Simulation summary

Crystal, System, Theory, Remark, Result
"aqueous conversion of [Y(C2O4)(H2O)7]⁺ (capped square antiprismatic, singlet, ligand bound by 2 carboxyl O) to [Y(C2O4)(H2O)6]⁺ (dodecahedral, singlet, ligand bound by 2 carboxyl O)", "balanced by liquid water; ligand, in any protonation state: oxalate", ωB97M-V/SMD//B3LYP-D4 with 12 explicit outer waters and a learned potential's vibrations, not checked against measurements; unsure by about 10 kJ/mol, standard Gibbs energy change at 25 °C 4.0 kJ/mol
surface reaction CH3OH* + Cl* ⟶ CH3O* + HCl* on the Mo(111) slab, -, rev-vdW-DF2, this method missed its lab check; freeing the products takes more than this barrier; a lower minimum lies just before the saddle; no saddle was found on the path; a reactant or product has no intact minimum, energy of the proposed path's top above the separately adsorbed reactants 1.33 eV
polar orthorhombic (Pca21) HfO2 with Sr on 3.12% of the cation sites and compensating vacancies on 1.56% of the O sites, "σ = 0, one Hf31SrO63 SQS supercell, coherent polarization reversal with polar/spacer layer exchange", HSE06 on r²SCAN+rVV10 geometries, "not checked against measurements; may be too low, as this method's own top may lie elsewhere; another path to the same state is lower", switching barrier 56.6 meV per formula unit
reaction Ti(N(CH3)2)Cl2* → Ti(N(CH3)2)Cl* + Cl* on N/Ti-terminated TiN(100), -, r²SCAN+rVV10//rev-vdW-DF2, this method puts whole depositions too far uphill, reaction energy (each species adsorbed separately) 0.62 eV
(101) face of alpha-cristobalite SiO2 carrying 4.9 hydroxyls per square nanometre as single silanols, "C atom (in C7H12HfNO2; bonded to H, 2 C and Hf; one of 5 alike) of the adsorbed product of the step O-Hf(C5H5)(NMe2)2* + H2O2 → O-Hf(C5H5)(NMe2)(OOH)* + HNMe2 (earlier: HfCp(NMe2)3 binds at O-H and loses NMe2 as HNMe2), 0.61 nm⁻² coverage", PBEsol ΔSCF on r²SCAN+rVV10 geometries, "its lab check passed, but had no case like this; the product may have lower forms", "core-level C 1s binding energy (from the vacuum level of the adsorbate-free surface, calibrated to one measured line) 290.01 eV"
first transition state in the aqueous cleavage of the Si-O bond of SiF2-O in the ring SiF2O(SiH2O)4 (a cluster model of SiO2) by HF, "3 further explicit waters, etchant at 1 mol/L, associative path; at this point: Si-F forms and H transfer", B3LYP-D4/C-PCM, -, Si-O distance (bond to the leaving group) 1.607 Å; magnitude of the imaginary frequency 219 cm-1; Si-F distance (forming bond) 2.333 Å; angle between the forming bond and the bond to the leaving group 81 degrees
cubic yttrium oxide, "Si_Y-Al_Y, charge -1, C1 symmetry, local vibrational mode: the 4th highest of 5 found about its light atoms, mostly of atoms other than the defect's Si and Al", r2SCAN meta-GGA, the structure may be metastable in r2SCAN; may lie within the host's longitudinal optical band, share of the mode's kinetic energy (on an O 1.82 Å from the defect's Al) 0.04
gas-phase dissociative electron attachment e⁻ + MoMeF3 → MoF3⁻ + CH3, -, r²SCAN-D4//ωB97X-D3(BJ), not checked against measurements; a ground state's spin is unsure, thermochemical threshold energy at 0 K 1.09 eV